[DFT (PBE)] NaCl-type lutetium monoselenide: near-Fermi-level density of states (DOS, window half-width ≈ 0.2 eV) = 0.484 states/eV per atom, avg. Fermi velocity v_F = 8.464 10⁵ m/s
[DFT (r2SCAN)] InLiMn2Te4 (I-42m): maximum atom-resolved spin moment = 4.336 Bohr magnetons
[PET-OMat-S (machine-learned potential)] Ge2HfSi2Ti (F222): shear modulus (VRH average) = 84.34 GPa, isotropic Young's modulus in the Voigt–Reuss–Hill (VRH) scheme = 205.5 GPa, ν (Hill average) = 0.218, longitudinal wave velocity of the polycrystalline aggregate = 5.662 km s⁻¹, transverse sound velocity v_t of the polycrystalline aggregate = 3.398 km s⁻¹, Debye temperature (elastic) = 442.2 K
[r2SCAN+D3(BJ)-ATM] LiNbO3 (C2/c), (001) surface, 9.8 Å film (remark: doubtful: it includes the strain energy of another functional's geometry): surface energy = 2.46 J/m^2
[SevenNet-0+D3(BJ) (machine-learned potential)] half-Heusler lanthanum platinum bismuthide: cell volume per atom = 27.2 Å³ per atom
[PET-OMat-S (machine-learned potential)] As2Ga5PSb2 (R3m), (11-20) surface, 8.2 Å film: surface energy = 0.44 J/m^2
[DFT-LDA] hafnium zirconate (P21/m), (010) surface, 7.2 Å film (remark: doubtful: it includes the strain energy of another functional's geometry): surface energy = 1.32 J/m^2
[SCAN] InN4Sc3 (I4/mmm), neutral Sc-on-In antisite defect, 32-atom cell: calculated widest band gap in the vicinity of the Fermi level = 0.903 eV, calculated energy of the lowest unoccupied state relative to the highest occupied state = 0.903 eV